Calculated properties

PBEsol run on Al₂Fe (space group #139), constrained to the RuAl₂ lattice finished: bulk modulus = 104 GPa
EAM (force field) run on ZrTa2 (space group I4/mmm) finished: lowest optical phonon at the zone centre (negative if imaginary) = 124.4 cm⁻¹
PBE run on In₃Ni₃Sb₂ (space group #25), constrained to the Ag₃In₃Sb₂ lattice finished: mean distance to the nearest neighbour = 2.656 Å, mean distance from the Ni site to its first shell of neighbours = 2.866 Å
HSE06@PBE run on MoW₃O₁₂ (space group #99), biaxially strained by +2% in the (001) plane finished: calculated smallest direct gap = 1.768 eV